clean (111) surface of aluminum, surface Al atom (bonded to 6 Al, and to Cl of the adsorbate; 0.3 Å above the adsorbate-free surface's top heavy atom) beside the adsorbed product of the step WCl5 → WCl4* + Cl*, coverage 0.91 per nm² by PBEsol ΔSCF on r2SCAN+rVV10 geometries (remark: its lab check passed, but had no case like this; the product may have lower forms) => binding energy of the Al 2p3/2 photoemission line (zero at the Fermi level, calibrated using one measured line) 73.02 eV, Al 2p3/2 binding energy shift relative to the substrate peak 0.38 eV
clean AlN(101̄0) surface, surface Al atom (bonded to 3 N, and to C of the adsorbate; level with the adsorbate-free surface's top heavy atom) beside intact adsorbed hexafluorobutadiene, coverage 1.08 per nm² by HSE06 ΔSCF on r2SCAN+rVV10 geometries (remark: its lab check passed, but had no case like this; its calibration, in a metal, may not carry over; at best metastable, as a reacted form is lower) => Al 2p3/2 binding energy (referenced to the vacuum level of the adsorbate-free surface, calibrated to one measured line) 78.20 eV